{"formula": "RuOsPO₅", "sg": "C2/c, no. 15", "xc": "N12", "remark": "doubtful: it includes the strain energy of another functional's geometry", "Os₂PO₅–Ru₂PO₅ mixing energy (I41/amd endmembers as reference) [meV per atom]": -6.380}